| crystal | space group | system | theory | theoretical bandgap [eV] | lab value |
|---|---|---|---|---|---|
| SiTi | I$\bar{4}$m2 | - | r2SCAN | 0.00 | SiTi (Pnma): band gap 0 eV (metallic, no gap) |
| TiSiC2 | P3m1 | P3m1 order with 38% unlike pairs | PBE | 1.08 | - |